First-principles data

Y4In3Ga in Pmm2; r²SCAN; log moment slope with log volume -0.53; hydrostatic bulk modulus 63.4 GPa
AuTlI3 in C2/m; r²SCAN+rVV10; mean Bader basin volume (Tl) 33.6 Å³; mean Bader basin volume (Au) 24.6 Å³; mean Bader basin volume (I) 42.4 Å³